Compound  Space group  Theory  DOS at the Fermi level [per eV per atom]
intermetallic ZrNiIrZn  I-4m2  r2SCAN  0.32
ScCuZn11  C2/m  r2SCAN  0.24
Mg3Ni4In  P4/mmm  r2SCAN  0.49
intermetallic La8NiAu2  C2/m  r2SCAN  0.88
intermetallic Mg2AgAu4Al  R-3m  r2SCAN  0.25
intermetallic CrZnAl2  P4/mmm  r2SCAN  0.33
Ta4BS5  C2/m  r2SCAN  0.20
BaPt2GaSi (barium platinum gallium silicide)  P4/nmm  r2SCAN  0.64